First-principles data

| compound | space group | case | theory | distance between the Pd-Si neighbours that the load stretches most (at 17.5% shear strain) [Å] | distance between the Pd-Si neighbours that the load stretches most (at 21% shear strain) [Å] | distance between the Pd-Si neighbours that the load stretches most (at 24.5% shear strain) [Å] | distance between the Pd-Si neighbours that the load stretches most (at 28% shear strain) [Å] |
|---|---|---|---|---|---|---|---|
| palladium monosilicide (PdSi) | Pnma, #62 | MnP structure with b < a < c, sheared on the (010) plane in the [100] direction, remaining stresses relaxed to zero | r2SCAN | 3.025 | 3.143 | 3.259 | 3.373 |